compound	space group	method	incompressibility [GPa]
Ti4PbCa3O12	R-3	r2SCAN	54